DFT results

Q: What does r2SCAN give for Sr2Zn2O2TeSe (P3m1)?
A: The vibrational free energy (50 K) is 35 meV/atom, the vibrational free energy (100 K) is 31 meV/atom, the vibrational free energy (200 K) is 11 meV/atom, the vibrational free energy (298 K) is -18 meV/atom, the vibrational free energy (600 K) is -152 meV/atom and the vibrational free energy (1000 K) is -387 meV/atom.